| crystal | case | method | remark | shortest bond length Al-N [Å] | longest bond length Al-N [Å] | bond length Al-C (to the adsorbate) [Å] |
|---|---|---|---|---|---|---|
| clean (10-10) surface of AlN | surface Al atom (bonded to 3 N, and to C of the adsorbate; 0.1 Å above the adsorbate-free surface's top heavy atom; one of 2 alike) beside intact adsorbed InMe3, surface coverage 1.08 nm⁻² | r²SCAN+rVV10 | partly dissociated, with a bond stretched by over 18%; at best metastable, as a reacted form is lower | 1.81 | 1.92 | 2.07 |